First-principles data

We ran r2SCAN+rVV10 on BiNi₂Te₃ (C2/m) and found that its ε″ (interband, 3 eV) is 10 and its ε″ (interband, 5 eV) is 6.8. We ran r2SCAN meta-GGA on Ti4ZnAl5 (P4/m) and found that its ε″ (interband, 0.5 eV) is 77, its ε″ (interband, 0.75 eV) is 43, its ε″ (interband, 1 eV) is 35, its ε″ (interband, 1.25 eV) is 29, its ε″ (interband, 1.5 eV) is 26 and its ε″ (interband, 2 eV) is 19. When Mg₂NbRh₄In (P4/mmm) is calculated with r2SCAN meta-GGA, the ε″ (interband, 3 eV) is 18 and the ε″ (interband, 5 eV) is 10. When Sr₂Pd₆ZnSi (C2/m) is calculated with r2SCAN meta-GGA, the ε″ (interband, 3 eV) is 11 and the ε″ (interband, 5 eV) is 4.1.